DFT results

Within r2SCAN meta-GGA, La3Ga2Al9 (Immm, no. 71) (remark: metallic, and in good metals electrons carry most of the heat) is found to have a K/μ of 1.47, a longitudinal speed of sound of 5.48 km/s, a shear sound velocity of 3.27 km/s, an average acoustic velocity of 3.62 km/s, a Debye temperature T_D of 391 K and a minimum lattice thermal conductivity of 0.88 W m⁻¹ K⁻¹.